Computed values

| Formula | Symmetry | Case | Theory | Remark | E_vac − EF [eV] | experimental value |
|---|---|---|---|---|---|---|
| vanadium gallium sulfide (V4GaS8) | No. 216 | (0 0 1) facet, 14.4 Å thick film | DFT-PBEsol | - | 5.25 | - |
| hafnium nickel arsenide (HfNi4As2) | - | (001)-oriented film, ~8 Å thick, indexed on the ordered crystal's axes, outermost Ni replaced by Pt | DFT-HSE06 | - | 5.00 | - |
| 3R-NbS2 | - | 2D slab, N = 2 layers | optB88-vdW | - | 6.32 | - |
| Ge1 Ni1 Pd1 Si1(1 0 0) surface | No. 31 | 10.0 Å thick film | DFT-r2SCAN | - | 4.67 | - |
| chromium boride (Cr3B4) | No. 71 | (1 0 0) facet, 7.3 Å thick film | DFT (LDA) | doubtful | 4.65 | Cr3B4 (Immm): work function = 3.12 eV (extrapolated to 0 K from linear high-temperature dependence) |
| CoNiSi4 | Pmmn | (100) surface, 7.6 Å film | DFT-PBE | - | 4.96 | - |
| platinum palladium silicide (PtPdSi2) | No. 11 | (0 1 0) facet, 7.1 Å thick film | DFT (LDA) | - | 5.06 | - |
| barium cobalt iron arsenide (BaCoFeAs2) | No. 119 | (1 0 0) facet, 5.8 Å thick film | BLYP | doubtful | 2.70 | - |
| tantalum niobium carbide (TaNb2C3) | No. 139 | (0 0 1) facet, 6.7 Å thick film | DFT-PBE | - | 3.42 | - |
| tantalum tin selenide (TaSn3Se8) | No. 12 | 2D slab, N = 2 layers | DFT (LDA) | - | 5.67 | - |
| AgCu | P4/nmm | (110) surface, 4.0 Å film | DFT-r2SCAN | doubtful: the k-mesh, or the interpolation on it, may be too coarse | 4.57 | - |
| TiMo | C2/m | (110) surface, 3.9 Å film | DFT (LDA) | - | 3.92 | - |